Calculated properties

DFT (PBEsol) run on Ti5TaSb2 (space group P-4m2, #115), under uniaxial strain of -1% in the [001] direction (remark: doubtful: the average over energy may be far from the value at the Fermi level itself, and can even change the other way) finished: density of states within about 0.2 eV of the Fermi level = 1.544 states/eV per atom
v2-sregTM run on Sc6RuSe2 (space group P-62m, #189), at a pressure of 3 GPa finished: density of states within about 0.2 eV of the Fermi level = 0.958 states/eV per atom
DFT (PBEsol) run on NiCuAl4 (space group P3m1, #156), biaxially strained by -1% in the (10-10) plane finished: density of states within about 0.2 eV of the Fermi level = 0.340 states/eV per atom, mean in-plane stress, positive in tension = -2.042 GPa
WC run on WCo3 (space group P-6m2, #187) finished: density of states within about 0.2 eV of the Fermi level = 1.161 states/eV per atom, mean Fermi velocity = 2.746 10⁵ m/s, spin polarisation near the Fermi level = -19.91 %, largest spin moment on one atom = 1.663 μB
vdW-DF-cx run on La4Ir3Zn (space group Pmm2, #25), under uniaxial strain of +1.5% in the [100] direction finished: density of states within about 0.2 eV of the Fermi level = 0.661 states/eV per atom
SCAN+rVV10 run on ScInGa2N4 (space group P4/mmm) finished: density of states within about 0.2 eV of the Fermi level = 0.065 states/eV per atom
MN12-SX run on V4CrMn (space group P4/mmm), +2.4% biaxial strain in the (100) plane finished: density of states within about 0.2 eV of the Fermi level = 0.531 states/eV per atom
DFT (PBEsol) run on RuCo2CuAl4 (space group I4/mmm, #139), (001)-plane biaxial strain: +1.5%, cell clamped out of plane finished: density of states within about 0.2 eV of the Fermi level = 0.437 states/eV per atom, energy relative to the unstrained cell = 6.676 meV/atom, mean in-plane stress, positive in tension = 5.696 GPa
OFR2 run on Ti2Ir2Co2ZnGa (space group P-4m2, #115) finished: density of states within about 0.2 eV of the Fermi level = 0.358 states/eV per atom, spin polarisation near the Fermi level = 82.23 %, largest spin moment on one atom = 0.761 μB
DFT-LDA run on LuPb (space group I4_1/amd, #141), at the lattice parameters of UPb finished: density of states within about 0.2 eV of the Fermi level = 0.399 states/eV per atom, mean Fermi velocity = 4.682 10⁵ m/s
r2SCAN meta-GGA run on TiZnAl (space group P6_3/mmc, #194) (remark: doubtful) finished: density of states within about 0.2 eV of the Fermi level = 0.479 states/eV per atom
HSE06 hybrid DFT run on HfAlNbN3 (space group P3m1, #156) finished: density of states within about 0.2 eV of the Fermi level = 0.135 states/eV per atom
DFT (PBEsol) run on Fe2AsO (space group Imma, #74) finished: density of states within about 0.2 eV of the Fermi level = 0.922 states/eV per atom, largest spin moment on one atom = 2.371 μB
DFT (PBEsol) run on Mn2Ir2Co2GaSi (space group P-4m2, #115), (001)-plane biaxial strain: +1.5%, cell clamped out of plane finished: density of states within about 0.2 eV of the Fermi level = 0.381 states/eV per atom, spin polarisation near the Fermi level = 92.62 %, largest spin moment on one atom = 3.310 μB, energy relative to the unstrained cell = 8.635 meV/atom, mean in-plane stress, positive in tension = 7.216 GPa
LDA (VWN) run on Cr2Fe (space group P-3m1) finished: density of states within about 0.2 eV of the Fermi level = 1.144 states/eV per atom, mean Fermi velocity = 3.121 10⁵ m/s, spin polarisation near the Fermi level = 32.29 %, largest spin moment on one atom = 1.605 μB
r2SCAN meta-GGA run on La4As2SbBi (space group P2/m, #10), under uniaxial strain of +2.4% in the [100] direction finished: density of states within about 0.2 eV of the Fermi level = 0.071 states/eV per atom, energy relative to the unstrained cell = 4.406 meV/atom, uniaxial stress, positive in tension = 1.837 GPa